Calculated properties

Crystal, Space group, Case, Theory, Result
tetragonal LiZnPO4, I-4, -, EV93, average electron effective mass 0.57 m₀
trigonal W2TiSiC4, P3m1, +1% biaxial strain in the (0001) plane, HISS, V/N 12.1 Å3/atom